DFT results

PET-MAD-S 1.6 (machine-learned potential) gives a neutral Ag-on-Li antisite defect (Ag(Li)) in cubic LiAg2Ga (Fm-3m) (32-atom supercell, referenced to the pure elements) a formation energy of 1.05 eV.